First-principles data

According to LAK on r2SCAN geometries, a Zn atom (neighbours O at 1.86, 1.93, 1.97 and 2.11 Å; nearest metal Zn at 2.58 Å; 2.84 Å from the defect) at interstitial H (charge +1; as a hydroxyl; nearest metals Zn at 2.4 Å, Ga at 2.5 Å, Zn at 2.6 Å, Zn at 2.6 Å and Zn at 2.8 Å) in a-GaZnO (Ga:Zn = 1:5) (remark: such values missed their lab check; a learned potential made the glass; includes a lasting rearrangement of the glass; the sign means little, as η is near 1) has a ⁶⁷Zn quadrupolar coupling constant C_Q of 23.4 MHz and a ηQ of 0.87. According to DFT-PBEsol, the band of the antisymmetric C-H stretch of CH3 bonded to C (mixed with the antisymmetric C-H stretch of CH2 bonded to C and Zn; 2 modes per cell) at the reacting site after the step O-SiMe3* + ZnEt2 → O-ZnEt* + SiMe3Et (earlier: SiMe3(NMe2) binds at O-H and loses NMe2 as HNMe2) on surface-hydroxylated α-Al2O3(0001) with bridge-bonded OH at an areal density of 15.3 nm⁻² (1.4 nm² cell) (remark: not checked against measurements; another conformer than in r2SCAN+rVV10; the product may have lower forms) has a surface-normal component of the infrared intensity per cell of 44 km/mol. According to ωB97X-D3(BJ), the gas-phase protolysis MoBr4 + (CH3)3CNH2 → Mo((CH3)3CNH)Br3 + HBr has a d(Mo-Br) for the reacting bond of reactant 1 of 2.36 angstrom, a Mayer bond order in reactant 1 of the Mo–Br bond involved in the reaction of 1.17, a net charge on the Mo atom in reactant 1 by Hirshfeld partitioning of 0.49 e, a r(H-N) for the reacting bond of reactant 2 of 1.02 angstrom and a Mayer bond order of the reacting H-N bond in the second reactant of 0.99. At the rev-vdW-DF2 level, CoCl on Co/Si-terminated CoSi(100) in the presence of preadsorbed hydrogen (15.4 × 10¹⁴ atoms/cm²) (1.17 nm² cell) (remark: this method missed its lab check on clean surfaces; the program warned about an electronic state) shows a ΔEf (vs. Co(s), HCl(g), H2(g)) of -0.53 eV and a ΔE_ads relative to the clean surface (positive = weaker adsorption) of 0.30 eV.